Calculated properties

We ran harmonic transition-state theory on r2SCAN+rVV10//rev-vdW-DF2 on the elementary step RhCl(PF3)2* + H* → Rh(PF3)2* + HCl* on Rh(111) (remark: the same calculation in rev-vdW-DF2 missed its lab check on barriers; probably too high; only an estimate, as no saddle converged; the slab's lower magnetic state isn't used) and found that its log₁₀(k$_{1}$/s⁻¹), forward step, per site with θ = 1 for each adsorbed reactant, T = 200 °C is -3.7, its log₁₀(k$_{1}$/s⁻¹), forward step, per site with θ = 1 for each adsorbed reactant, T = 300 °C is -0.3, its log₁₀(k$_{1}$/s⁻¹), forward step, per site with θ = 1 for each adsorbed reactant, T = 400 °C is 2.2 and its 300 °C reverse rate constant per site at unit coverages, log10(k/s⁻¹) is 12.9.
We ran r2SCAN + harmonic transition-state theory on Si dangling bond with two Si and one O back bonds near the interface of Si(001) with a HfO$_{2}$/SiO$_{2}$ stack (0.5 Å into the Si from interface 4, the lower (001) face of Si against SiO2, total charge -1, reaction: Si-H + H in a bond of the channel → bare Si + H2) (remark: one path at one site in one model; the bonds that change differ from those named; only H's modes are counted; no tunnelling; the same calculation in HSE06 missed its lab check) and found that its k$_{H}$/k$_{D}$ for the forward reaction at 125 °C is 3.3 and its k$_{H}$/k$_{D}$ for the forward reaction at 400 °C is 2.1.